First-principles data

Y4MgGa3 in P4/mmm; DFT (r2SCAN); mean Bader charge (Y) 1.34 e; mean Bader charge (Mg) 0.06 e; mean Bader charge (Ga) -1.81 e